DFT results

crystal, space group, method, result
Cl2O8Se2Sr2, C2/m, r²SCAN, mean Bader atomic volume of strontium 18.8 Å³; mean Bader atomic volume of selenium 8.3 Å³; mean Bader atomic volume of chlorine 31.2 Å³; mean Bader atomic volume of oxygen 18.7 Å³
Hf2TaMn3, P63/mmc, r²SCAN, mean Bader atomic volume of hafnium 15.8 Å³; mean Bader atomic volume of tantalum 20.6 Å³; mean Bader atomic volume of manganese 15.9 Å³
VCrPt2, P4/mmm, r²SCAN, mean Bader atomic volume of vanadium 9.7 Å³; mean Bader atomic volume of chromium 10.2 Å³; mean Bader atomic volume of platinum 18.6 Å³
In4Mg15Sn, P4/mmm, r²SCAN, mean Bader atomic volume of magnesium 10.8 Å³; mean Bader atomic volume of indium 56.2 Å³; mean Bader atomic volume of tin 57.1 Å³
Hg3HfSe2Cl6, P21/c, r²SCAN+rVV10, mean Bader atomic volume of mercury 24.4 Å³; mean Bader atomic volume of hafnium 11.4 Å³; mean Bader atomic volume of selenium 27.7 Å³; mean Bader atomic volume of chlorine 29.7 Å³
AuLa2Zn3, Fmmm, r²SCAN, mean Bader atomic volume of lanthanum 23.0 Å³; mean Bader atomic volume of gold 28.8 Å³; mean Bader atomic volume of zinc 21.0 Å³
C17H20AlNS, P-1, r²SCAN+rVV10, mean Bader atomic volume of nitrogen 14.1 Å³; mean Bader atomic volume of hydrogen 7.0 Å³; mean Bader atomic volume of aluminum 4.8 Å³; mean Bader atomic volume of carbon 11.3 Å³; mean Bader atomic volume of sulfur 26.1 Å³
MnS10Ta4, R3m, r²SCAN+rVV10, mean Bader atomic volume of manganese 9.5 Å³; mean Bader atomic volume of tantalum 12.6 Å³; mean Bader atomic volume of sulfur 22.9 Å³
ORb4Se, Fddd, r²SCAN+rVV10, mean Bader atomic volume of rubidium 29.7 Å³; mean Bader atomic volume of oxygen 25.7 Å³; mean Bader atomic volume of selenium 50.4 Å³
C10H20N2O2, P-1, r²SCAN+rVV10, mean Bader atomic volume of carbon 7.9 Å³; mean Bader atomic volume of hydrogen 6.5 Å³; mean Bader atomic volume of oxygen 16.5 Å³; mean Bader atomic volume of nitrogen 13.2 Å³
Ac3Al2MoO9, P-3m1, r²SCAN+U, mean Bader atomic volume of aluminum 3.1 Å³; mean Bader atomic volume of actinium 19.6 Å³; mean Bader atomic volume of molybdenum 11.0 Å³; mean Bader atomic volume of oxygen 12.0 Å³
AuScZr, Cmcm, r²SCAN, mean Bader atomic volume of scandium 12.0 Å³; mean Bader atomic volume of zirconium 20.7 Å³; mean Bader atomic volume of gold 29.8 Å³
scandium monoxide, R-3m, r²SCAN, mean Bader atomic volume of scandium 14.3 Å³; mean Bader atomic volume of oxygen 14.2 Å³
Li3LuS3, R-3, r²SCAN, mean Bader atomic volume of lithium 3.6 Å³; mean Bader atomic volume of lutetium 13.8 Å³; mean Bader atomic volume of sulfur 35.1 Å³
FeGeOS, Pca2_1, r²SCAN, mean Bader atomic volume of iron 12.1 Å³; mean Bader atomic volume of germanium 18.8 Å³; mean Bader atomic volume of oxygen 13.9 Å³; mean Bader atomic volume of sulfur 24.5 Å³
PbUO4, Pbcm, r²SCAN, mean Bader atomic volume of lead 21.2 Å³; mean Bader atomic volume of uranium 14.4 Å³; mean Bader atomic volume of oxygen 14.1 Å³
Ca2HfRh5Si2, P4/mbm, r²SCAN, mean Bader atomic volume of calcium 12.1 Å³; mean Bader atomic volume of hafnium 14.1 Å³; mean Bader atomic volume of rhodium 21.1 Å³; mean Bader atomic volume of silicon 11.0 Å³
AlCuMn, P4/nmm, r²SCAN, mean Bader atomic volume of manganese 14.5 Å³; mean Bader atomic volume of copper 14.7 Å³; mean Bader atomic volume of aluminum 10.1 Å³
Ti5CrRh4, P4/mmm, r²SCAN, mean Bader atomic volume of titanium 9.8 Å³; mean Bader atomic volume of chromium 16.4 Å³; mean Bader atomic volume of rhodium 20.0 Å³
F8Ge2Ti, C2/m, r²SCAN+U+rVV10, mean Bader atomic volume of titanium 6.5 Å³; mean Bader atomic volume of germanium 16.6 Å³; mean Bader atomic volume of fluorine 14.5 Å³
C15H13Cl2CoN5S, P-1, r²SCAN+rVV10, mean Bader atomic volume of cobalt 12.0 Å³; mean Bader atomic volume of carbon 10.8 Å³; mean Bader atomic volume of nitrogen 13.0 Å³; mean Bader atomic volume of hydrogen 6.3 Å³; mean Bader atomic volume of sulfur 28.1 Å³; mean Bader atomic volume of chlorine 33.7 Å³
La2Cd2AsPO2, P4mm, r²SCAN, mean Bader atomic volume of lanthanum 20.3 Å³; mean Bader atomic volume of cadmium 19.1 Å³; mean Bader atomic volume of arsenic 29.4 Å³; mean Bader atomic volume of phosphorus 27.6 Å³; mean Bader atomic volume of oxygen 13.7 Å³
ScRuSn, P4/nmm, r²SCAN, mean Bader atomic volume of scandium 12.1 Å³; mean Bader atomic volume of ruthenium 20.5 Å³; mean Bader atomic volume of tin 28.9 Å³
CaIr4La, F-43m, r²SCAN, mean Bader atomic volume of calcium 12.1 Å³; mean Bader atomic volume of lanthanum 18.9 Å³; mean Bader atomic volume of iridium 20.0 Å³
mercury(II) tellurite, P-1, r²SCAN, mean Bader atomic volume of mercury 19.5 Å³; mean Bader atomic volume of tellurium 18.2 Å³; mean Bader atomic volume of oxygen 13.9 Å³
Ca6RhBi2, P-62m, r²SCAN+rVV10, mean Bader atomic volume of calcium 16.8 Å³; mean Bader atomic volume of rhodium 57.0 Å³; mean Bader atomic volume of bismuth 56.2 Å³
NbNiZn, P6_3/mmc, r²SCAN, mean Bader atomic volume of niobium 14.2 Å³; mean Bader atomic volume of nickel 13.8 Å³; mean Bader atomic volume of zinc 13.1 Å³
Be2F6Fe, C2/c, r²SCAN+U, mean Bader atomic volume of beryllium 1.3 Å³; mean Bader atomic volume of iron 9.8 Å³; mean Bader atomic volume of fluorine 14.7 Å³
Ba2F11Ti2, P3_221, r²SCAN+U, mean Bader atomic volume of barium 23.9 Å³; mean Bader atomic volume of titanium 7.3 Å³; mean Bader atomic volume of fluorine 14.4 Å³
BaFeIrO6, P312, r²SCAN+U, mean Bader atomic volume of barium 25.7 Å³; mean Bader atomic volume of iron 7.6 Å³; mean Bader atomic volume of iridium 10.4 Å³; mean Bader atomic volume of oxygen 15.1 Å³
Au4BaSi2, Cmmm, r²SCAN, mean Bader atomic volume of barium 23.4 Å³; mean Bader atomic volume of gold 21.9 Å³; mean Bader atomic volume of silicon 16.0 Å³
Hf6CoTe2, P-62m, r²SCAN, mean Bader atomic volume of hafnium 17.6 Å³; mean Bader atomic volume of cobalt 19.9 Å³; mean Bader atomic volume of tellurium 28.6 Å³